[HSE06@PBE] Li2HfWO6 in C2, +1.6% uniaxial strain along [001]: calculated smallest valence-to-conduction band gap at the same k-point = 5.362 eV
[PET-OMat-S (machine-learned potential)] TiNbN2 in P2/m, +1.6% biaxial strain in the (001) plane, other dimensions held: strain-induced change in total energy = 9.768 meV/atom, mean in-plane normal stress in the tension-positive convention = 9.239 GPa
[PBEsol] orthorhombic GaAlNP in Pmm2, +1% biaxial strain in the (001) plane (remark: doubtful): N(E) within ~0.2 eV of EF = 0.035 states/eV per atom
[RPBE] tetragonal AlInGa₂Sb₄ in P4̄m2: calculated band gap = 0.00 eV
[PBE] orthorhombic CaNi₂B₂ in Fddd: lattice constant a = 5.729 Å, lattice constant b = 9.088 Å, unit-cell edge length c = 9.661 Å
[PBEsol] rhombohedral Zn₂Hg₆SeSTe₆ in R3m: V/N = 30.9 Å³/atom
[PBEsol] tetragonal La₂RuAlO₆ in P4/mmm, at 3 GPa: N(E) within ~0.2 eV of EF = 0.348 states/eV per atom, spin polarization near the Fermi level = -4.11 %, max. atomic spin moment ms = 0.128 μ_B
[CHGNet 0.3.0 (machine-learned potential)] CoNi3Si8 in C2/m, +1% biaxial strain in the (100) plane: strain-induced change in total energy = 0.854 meV/atom, mean in-plane normal stress in the tension-positive convention = 0.872 GPa